formula; space group; case; functional; solution energy of P on the N site [eV]; E_sol(P_N) at the solubility limit [eV]; misfit volume of substitutional phosphorus on the nitrogen sublattice [Å3]
NSiTi₂; P6₃/mmc, #194; dilute P dopant; DFT (r2SCAN); 0.90; 2.33; 12.8